First-principles data

[r2SCAN+rVV10] AuS2Ti (R-3m): volume = 18.5 Å³ per atom
[DFT-r2SCAN] AlBaO4Rh (P-1): volume = 13.3 Å³ per atom
[r2SCAN+U] BiFe2O5 (Pbam): bulk modulus = 111 GPa
[DFT-r2SCAN] Fe3Mn4 (I4/mmm): formation energy = 0.04 eV per atom